First-principles data

Crystal  System  Functional  Remark  Binding energy (positive if bound) relative to interstitial H 5.0 Å into the amorphous InGaZnO4 (Fermi level at the VBM of amorphous InGaZnO4) [eV]  Binding energy (positive if bound) relative to interstitial H 5.0 Å into the amorphous InGaZnO4 (Fermi level at mid-gap of amorphous InGaZnO4) [eV]  Binding energy (positive if bound) relative to interstitial H 5.0 Å into the amorphous InGaZnO4 (Fermi level at the CBM of amorphous InGaZnO4) [eV]
an O vacancy with added H near the interface of amorphous SiO2 on amorphous InGaZnO4 (model 2)  2.1 Å into the amorphous InGaZnO4 from interface 2  r²SCAN  one site in one model; a lower structure may be missing; the passivant doesn't stay bonded at the defect; its depth differs with its charge; not checked against measurements  -0.12  -0.12  -0.12